DFT results

Q: What does r²SCAN+rVV10 on r²SCAN geometries give for one impact of a neutral 25 eV Ar atom on α-cristobalite SiO2(101) with 4.9 Si-H per nm² (incident along the normal, on a line that passes 0.66 Å from H 0.8 Å above the top and 1.16 Å from Si 0.5 Å below the top, slab at 0 K, at the moment of the greatest force on the projectile) (remark: not checked against measurements; one trajectory, not a mean)?
A: The system potential energy measured from that of the unperturbed target and the free projectile is 13.29 eV.